First-principles data

RPBE on rescaled r2SCAN geometries gives boron trapped by the aluminum vacancy in Ni2Al3 (P-3m1, no. 164) (most stable of the nonequivalent Al vacancy sites) (remark: not checked against measurements; the lowest interstitial has a host atom off its site, which may take a high barrier to reach; in the undisturbed crystal it would dissolve less, bind to vacancies more strongly and perhaps move faster) a log₁₀ cv for 50% B trapping at 100 °C (cv in vacancies per host atom) of -33.3, a log₁₀ cv for 50% B trapping at 400 °C (cv in vacancies per host atom) of -18.4 and a log₁₀ cv for 50% B trapping at 800 °C (cv in vacancies per host atom) of -11.5. DFT (r2SCAN) gives boron trapped by the niobium vacancy in niobium disilicide (NbSi2) (P6222, no. 180) (remark: not checked against measurements) a log₁₀ cv for 50% B trapping at 100 °C (cv in vacancies per host atom) of -9.3, a log₁₀ cv for 50% B trapping at 400 °C (cv in vacancies per host atom) of -5.6 and a log₁₀ cv for 50% B trapping at 800 °C (cv in vacancies per host atom) of -3.9. DFT (r2SCAN) gives boron trapped by the tungsten vacancy in tungsten carbide (WC) (P-6m2, no. 187) (remark: not checked against measurements) a log₁₀ cv for 50% B trapping at 100 °C (cv in vacancies per host atom) of -26.4, a log₁₀ cv for 50% B trapping at 400 °C (cv in vacancies per host atom) of -15.3 and a log₁₀ cv for 50% B trapping at 800 °C (cv in vacancies per host atom) of -10.1. RPBE on rescaled r2SCAN geometries predicts that B trapped at a vacancy of C in V2AlC (P63/mmc) (remark: not checked against measurements) has a log₁₀ cv for 50% B trapping at 100 °C (cv in vacancies per host atom) of -46.1, a log₁₀ cv for 50% B trapping at 400 °C (cv in vacancies per host atom) of -25.4 and a log₁₀ cv for 50% B trapping at 800 °C (cv in vacancies per host atom) of -15.8.